DFT results

When Pb substituting for Sb in Zr6RhSb2 [P31m] (1 in 6) is calculated with r2SCAN+SOC, the density of states within about 0.4 eV of the Fermi level is 0.803 states/eV per atom.

We ran r2SCAN+SOC on neutral antisite In on the Zn sublattice (In(Zn)) in InZnZr₂ [P4/mmm, #123] (32 atoms/cell) and found that its density of states within about 0.4 eV of the Fermi level is 0.750 states/eV per atom.

We ran TM on Ag₃Au₁₂Pd [P4/mmm, #123] and found that its density of states within about 0.4 eV of the Fermi level is 0.315 states/eV per atom.

We ran optPBE-vdW on a neutral Ti vacancy in TiTaCo3Cu [R3m] (24-atom cell) and found that its density of states within about 0.4 eV of the Fermi level is 1.310 states/eV per atom, its spin polarisation near the Fermi level is -13.31 %, its net spin moment of the cell is 3.468 μB and its largest spin moment on one atom is 0.661 μB.

When a neutral missing Pt atom (V(Pt)) (next to 2 Ni and 10 Pt) in Ni₅Pt₇ [P2/m, #10] (24 atoms/cell) is calculated with HSE06, the density of states within about 0.4 eV of the Fermi level is 0.425 states/eV per atom, the spin polarisation near the Fermi level is -22.39 %, the net spin moment of the cell is 14.69 μB and the largest spin moment on one atom is 1.395 μB.

When a neutral Al-on-Mo antisite in W3Mo3Al2 [R32] (32-atom cell) is calculated with HSE06, the density of states within about 0.4 eV of the Fermi level is 0.341 states/eV per atom.

When neutral antisite Zr on the Sn sublattice (Zr(Sn)) in SSn₃Zr₅ [P6₃/mcm, #193] (36 atoms/cell) is calculated with r²SCAN, the density of states within about 0.4 eV of the Fermi level is 0.524 states/eV per atom.

We ran PBEsol on an Au-on-Pt substitution (Au(Pt)) in BaPtTi [P4/nmm, #129] (on 1 of 8 sublattice sites) and found that its density of states within about 0.4 eV of the Fermi level is 1.085 states/eV per atom.

We ran HSE06 on Ag₂Al₄Cu [Cm, #8] and found that its density of states within about 0.4 eV of the Fermi level is 0.259 states/eV per atom.

When neutral antisite Pd on the Cu sublattice (Pd(Cu)) in Au₂CuPd₅ [Pbam, #55] (32 atoms/cell) is calculated with r2SCAN+SOC, the density of states within about 0.4 eV of the Fermi level is 1.057 states/eV per atom.

When a Cl-on-C substitution (Cl(C)) (site 1 of 2) in C₃N₂Ti₆ [C2/m, #12] (on 1 of 9 sublattice sites) is calculated with HSE06, the density of states within about 0.4 eV of the Fermi level is 0.274 states/eV per atom.

When C₆Ti₃VZr₂ [P4/mmm, #123] is calculated with HSE06, the density of states within about 0.4 eV of the Fermi level is 0.186 states/eV per atom.

We ran MVS on a neutral missing Ga atom (V(Ga)) (site 2 of 3) in Ba₂Ga₄PdPt₃ [C222, #21] (30 atoms/cell) and found that its density of states within about 0.4 eV of the Fermi level is 0.492 states/eV per atom.

We ran LDA on Ag₂SrZn [R-3m, #166] and found that its density of states within about 0.4 eV of the Fermi level is 0.396 states/eV per atom.

We ran r²SCAN on a Ni-on-Mn substitution (Ni(Mn)) (site 1 of 2) in GeMn₃ [I4/mmm, #139] (on 1 of 24 sublattice sites) (remark: doubtful) and found that its density of states within about 0.4 eV of the Fermi level is 0.599 states/eV per atom, its spin polarisation near the Fermi level is -22.81 %, its net spin moment of the cell is 16.2 μB and its largest spin moment on one atom is 3.735 μB.

We ran rev-vdW-DF2 on a Sn-on-Zr substitution (Sn(Zr)) in N₃YZr₂ [P-3m1, #164] (on 1 of 8 sublattice sites) and found that its density of states within about 0.4 eV of the Fermi level is 0.286 states/eV per atom.

We ran PBEsol on Ti substituting for Zr (13-fold site) in Fe2Zr3Si4 [C2/m] (1 in 9) and found that its density of states within about 0.4 eV of the Fermi level is 0.582 states/eV per atom.

When a Mg-on-Zn substitution (Mg(Zn)) in CuHfZn [P31m, #157] (on 1 of 9 sublattice sites) is calculated with HSE06, the density of states within about 0.4 eV of the Fermi level is 0.473 states/eV per atom.

When a substitutional Pd dopant (Pd(V)) in bcc vanadium (on 1 of 32 sublattice sites) is calculated with TM, the density of states within about 0.4 eV of the Fermi level is 1.501 states/eV per atom.

When an In-on-Sn substitution (In(Sn)) in AgScSn [P6₃mc, #186] (on 1 of 12 sublattice sites) is calculated with r2SCAN+SOC, the density of states within about 0.4 eV of the Fermi level is 0.232 states/eV per atom.

We ran vdW-DF3-opt1 on a Co-on-Ir substitution (Co(Ir)) in AlCuIrTi [F-43m, #216] (on 1 of 8 sublattice sites) and found that its density of states within about 0.4 eV of the Fermi level is 0.660 states/eV per atom.

We ran HSE06 on rock-salt indium(III) phosphide [Fm-3m, #225] and found that its density of states within about 0.4 eV of the Fermi level is 0.405 states/eV per atom.

We ran r²SCAN on a N-on-O substitution (N(O)) (site 2 of 6) in MoO₈W₂ [Amm2, #38] (x_N = 12.5%) and found that its density of states within about 0.4 eV of the Fermi level is 0.128 states/eV per atom.

When a Zn-on-Ni substitution (Zn(Ni)) in Ca₄Ni [R-3m, #166] (on 1 of 7 sublattice sites) is calculated with HSE06, the density of states within about 0.4 eV of the Fermi level is 0.637 states/eV per atom.

When a neutral missing Ru atom (V(Ru)) in Ba₃BiO₉Ru₂ [P-3m1, #164] (30 atoms/cell) is calculated with HSEsol, the density of states within about 0.4 eV of the Fermi level is 0.385 states/eV per atom.

We ran r²SCAN on a Pt-on-Os substitution (Pt(Os)) in C15 Os₂Th (on 1 of 16 sublattice sites) and found that its density of states within about 0.4 eV of the Fermi level is 0.907 states/eV per atom.

We ran r2SCAN+rVV10 on a neutral missing Ga atom (V(Ga)) (9-fold site) in Ga₃LaMg₄ [P4/mmm, #123] (32 atoms/cell) and found that its density of states within about 0.4 eV of the Fermi level is 0.370 states/eV per atom.

We ran r2SCAN+rVV10 on C substituting for N (site 4 of 4) in Zr3Ti4N7 [R-3m] (4.76% C) and found that its density of states within about 0.4 eV of the Fermi level is 0.369 states/eV per atom.

We ran r²SCAN on W substituting for Nb (7-fold site) in Nb5Te4 [I4/m] (1 in 15) and found that its density of states within about 0.4 eV of the Fermi level is 0.589 states/eV per atom.

We ran PBEsol on a neutral missing Sn atom (V(Sn)) (site 1 of 5) in AuBiCu₅Sn₅ [P1, #1] (24 atoms/cell) and found that its density of states within about 0.4 eV of the Fermi level is 0.377 states/eV per atom.

When Al₈Ni₃ [C2/m, #12] is calculated with r2SCAN+rVV10, the density of states within about 0.4 eV of the Fermi level is 0.461 states/eV per atom.

When a neutral missing C atom (V(C)) (site 2 of 2) in C₃Hf₆N₄Zr [C2/m, #12] (42 atoms/cell) is calculated with r2SCAN+SOC, the density of states within about 0.4 eV of the Fermi level is 0.231 states/eV per atom.